[MS-B86bl] WO2 (tungsten(IV) oxide) (No. 225), +1% biaxial (001) strain at constant perpendicular cell length: electronic DOS in a window of about ±0.2 eV centered on the Fermi energy = 1.558 states/eV per atom, ⟨vF⟩ = 1.904 10⁵ m/s, strain energy Es = 3.552 meV per atom, avg. in-plane stress (+ = tension) = 6.107 GPa
[DFT (PBEsol)] Ti2W3C2N3 (No. 156): electronic DOS in a window of about ±0.2 eV centered on the Fermi energy = 0.461 states/eV per atom, spin polarisation in the vicinity of the Fermi level = -1.65 %, Voigt–Reuss–Hill shear modulus = 216.6 GPa, Young's modulus (Voigt–Reuss–Hill average) = 535.1 GPa, C11 = 628.2 GPa, C12 = 219.4 GPa
[HISS] CaRuN (P42/mmc): electronic DOS in a window of about ±0.2 eV centered on the Fermi energy = 0.316 states/eV per atom, Voigt–Reuss–Hill shear modulus = 71.31 GPa, Young's modulus (Voigt–Reuss–Hill average) = 182.3 GPa, C11 = 434.0 GPa, C12 = 70.68 GPa, C13 = 63.80 GPa
[PBEsol+SOC] TaRhCo (P63/mmc): electronic DOS in a window of about ±0.2 eV centered on the Fermi energy = 0.920 states/eV per atom
[N12] In3AlN3As (No. 8): electronic DOS in a window of about ±0.2 eV centered on the Fermi energy = 0.123 states/eV per atom
[DFT (r2SCAN)] Mg3PdAl3Ge2 (No. 189): electronic DOS in a window of about ±0.2 eV centered on the Fermi energy = 0.181 states/eV per atom
[rev-vdW-DF2] LaMgZn2 (No. 38): electronic DOS in a window of about ±0.2 eV centered on the Fermi energy = 0.568 states/eV per atom, ⟨vF⟩ = 3.586 10⁵ m/s
[MS2] W2B (tungsten hemiboride) (No. 140), (110) in-plane biaxial strain of +0.75%: electronic DOS in a window of about ±0.2 eV centered on the Fermi energy = 0.566 states/eV per atom
[DFT (PBEsol)] Sc4InAl (No. 187), +1.5% shear deformation between [0001] and [1-100]: electronic DOS in a window of about ±0.2 eV centered on the Fermi energy = 1.364 states/eV per atom, strain energy Es = 0.717 meV per atom, shear stress σs = 0.712 GPa
[hybrid DFT (HSE06)] VWAuPt (No. 47): electronic DOS in a window of about ±0.2 eV centered on the Fermi energy = 0.642 states/eV per atom, ⟨vF⟩ = 3.997 10⁵ m/s, Voigt–Reuss–Hill shear modulus = 114.3 GPa, Young's modulus (Voigt–Reuss–Hill average) = 299.7 GPa, polycrystalline Poisson's ratio ν (Hill average) = 0.310, speed of sound (longitudinal, polycrystalline) = 4.896 km s⁻¹
[WC] NiLi3 (No. 123): electronic DOS in a window of about ±0.2 eV centered on the Fermi energy = 0.608 states/eV per atom, ⟨vF⟩ = 4.691 10⁵ m/s
[DFT (LDA)] TiTa2Si2C5 (No. 156): electronic DOS in a window of about ±0.2 eV centered on the Fermi energy = 0.344 states/eV per atom
[vdW-DF-cx] CaGa3Al4 (No. 123): electronic DOS in a window of about ±0.2 eV centered on the Fermi energy = 0.292 states/eV per atom
[OFR2] Hf2Mo (No. 139): electronic DOS in a window of about ±0.2 eV centered on the Fermi energy = 1.356 states/eV per atom, ⟨vF⟩ = 3.400 10⁵ m/s
[r2SCAN+D3(BJ)] W4C3 (No. 139): electronic DOS in a window of about ±0.2 eV centered on the Fermi energy = 0.364 states/eV per atom
[r2SCAN+D3(BJ)] AgCu5 (No. 123): electronic DOS in a window of about ±0.2 eV centered on the Fermi energy = 0.284 states/eV per atom